PET-MAD-S 1.6 (machine-learned potential) predicts that HfSi4C5 [R3m] has a formation energy of -0.22 eV per atom.
rVV10 predicts that FeSb2 [Pa-3] has a formation energy of 0.22 eV per atom. In experiments on FeSb2 (Pnnm), the formation enthalpy is -15.1 kJ/mol, or -0.0522 eV/atom (298 K).
GGA-PBEsol gives Zr3GeO8 [Pmm2] a formation energy of -3.00 eV per atom.
GGA-PBE predicts that rock-salt LaTe [Fm-3m] (remark: doubtful: it includes the strain energy of another functional's geometry) has a formation energy of -1.59 eV per atom. As measured, it has a formation enthalpy of -279.2 kJ/mol, or -1.447 eV/atom (298 K, Knudsen effusion mass spectrometry).
DFT-LDA gives HfNb3Si4 [Pm] a formation energy of -0.69 eV per atom.
GGA-PBE gives Nb4CoSi [P4/mcc] a formation energy of -0.37 eV per atom.
PBE+U gives Ag2ZnCrF7 [Imma] a formation energy of -2.28 eV per atom.
r²SCAN predicts that ordered Sc0.4In0.2Al0.4N [R3m] has a formation energy of -1.32 eV per atom.
SevenNet-l3i5 (machine-learned potential) gives YGaN2 [I4_1/amd] a formation energy of -0.83 eV per atom.
r2SCAN+rVV10 predicts that ReMo3Se8 [Imm2] has a formation energy of -0.60 eV per atom.
GGA-PBE gives SrSi6N8 [Imm2] (remark: doubtful: it includes the strain energy of another functional's geometry) a formation energy of -1.03 eV per atom.
DFT-LDA predicts that CdI2-type FeBr2 [P-3m1] (remark: doubtful: it includes the strain energy of another functional's geometry) has a formation energy of -0.60 eV per atom. In experiments on it, the formation enthalpy is -0.8676 eV/atom (298 K).
GGA-PBE gives La3Mn2Co7Ga6 [Cmmm] a formation energy of -0.28 eV per atom.
GGA-PBEsol gives Sr2NbRuO6 [I4/m] a formation energy of -2.54 eV per atom.
GGA-PBEsol predicts that Fe3Pd2 [I4/mmm] (remark: doubtful) has a formation energy of 0.02 eV per atom.
rev-vdW-DF2 predicts that Ge2BiSb3Se8 [R3m] has a formation energy of -0.27 eV per atom.
r2SCAN+rVV10 predicts that ordered Hf0.25Ti0.75SO [Cmmm] (remark: doubtful: it includes the strain energy of another functional's geometry) has a formation energy of -2.37 eV per atom.
GGA-PBE predicts that PbSi2N4 [Cc] has a formation energy of -0.07 eV per atom.
DFT-LDA predicts that VWO5 [I4mm] has a formation energy of -2.40 eV per atom.
DFT-LDA predicts that HfGeS3Se [P3m1] (remark: doubtful: it includes the strain energy of another functional's geometry) has a formation energy of -1.03 eV per atom.
LAK gives B2 FeSi (remark: doubtful: it includes the strain energy of another functional's geometry) a formation energy of 0.05 eV per atom. Measurements on FeSi (FeSi type, P213) find a formation enthalpy of -19.2 kcal/mol.
GGA-PBE predicts that ordered Sn0.5Ge0.25Si0.25O2 [Cmm2] (remark: doubtful: it includes the strain energy of another functional's geometry) has a formation energy of -1.79 eV per atom.
GGA-PBEsol predicts that ordered Co2Ge0.5Sn0.5 [P-6m2] has a formation energy of 0.03 eV per atom.
SevenNet-0 (machine-learned potential) predicts that Zr12MnCoTe4 [P-62m] has a formation energy of -0.55 eV per atom.
PBEsol+D3 gives ordered ZnSe0.5Te0.5 [Pmn2_1] a formation energy of -0.36 eV per atom.
SevenNet-l3i5 (machine-learned potential) gives Ga3LuO6 [R3] a formation energy of -2.25 eV per atom.
optB88-vdW gives Sn2GeAl5 [P3m1] (remark: doubtful: it includes the strain energy of another functional's geometry) a formation energy of 0.12 eV per atom.
MACE-MPA-0 (machine-learned potential) gives Co2HfPt2 [I4/mmm] a formation energy of -0.40 eV per atom.
MACE-MPA-0 (machine-learned potential) gives ordered Sn0.75Ge0.25O2 [P2] a formation energy of -1.78 eV per atom.
PET-OMAD-S (machine-learned potential) gives GeSi7 [Cm] a formation energy of 0.01 eV per atom.
r²SCAN predicts that Sr2HfPbO6 [Pmm2] has a formation energy of -2.78 eV per atom.
RPBE gives HfRu2IrO8 [C2/m] (remark: doubtful: it includes the strain energy of another functional's geometry) a formation energy of -1.35 eV per atom.